Simulation summary

| compound | space group | method | remark | result |
|---|---|---|---|---|
| amorphous C₀.₆₉B₀.₁₆Si₀.₁₅ (2.917 g/cc) | - | r2SCAN+rVV10 | a learned potential made the glass | modulus of elasticity 397.603 GPa; average number of nearest neighbors per atom 3.840; mean bond length 1.675 Å; formation energy E_f 0.493 eV/atom; pressure 6.159 GPa |
| Al₈B₁₅Fe₆₇Mo₁₀ glass | - | r²SCAN | a learned potential made the glass | modulus of elasticity 131.482 GPa |
| Cu₃₀Ni₅₁P₁₉ glass | - | r²SCAN | a learned potential made the glass | modulus of elasticity 93.604 GPa |
| Ni₆₆W₃₄ glass | - | r²SCAN | a learned potential made the glass; the density missed its lab check | modulus of elasticity 155.720 GPa; mean coordination by solid-angle shells 12.240; mean bond length by solid-angle shells 2.592 Å |
| V₅Mn₆Ga | Immm, No. 71 | r²SCAN | - | modulus of elasticity 177 GPa; universal anisotropy index A^U 0.59 |
| amorphous Ni69Si31 | - | r²SCAN | a learned potential made the glass | modulus of elasticity 121.124 GPa |
| B₂₄Co₇₆ glass | - | r²SCAN | a learned potential made the glass | modulus of elasticity 168.116 GPa |
| B₁₁Co₂₂Fe₄₈Si₁₉ glass | - | r²SCAN | a learned potential made the glass; the density missed its lab check | modulus of elasticity 146.734 GPa |
| Ni₅₇W₄₃ glass | - | r²SCAN | a learned potential made the glass | modulus of elasticity 158.079 GPa |
| B₁₂Fe₇₉Si₉ glass | - | r²SCAN | a learned potential made the glass | modulus of elasticity 139.065 GPa |
| W₆₄Y₃₆ glass | - | r²SCAN | a learned potential made the glass | modulus of elasticity 73.856 GPa |
| P₂₂Ta₆Ti₁₈W₅₄ glass | - | r²SCAN | a learned potential made the glass | modulus of elasticity 186.356 GPa |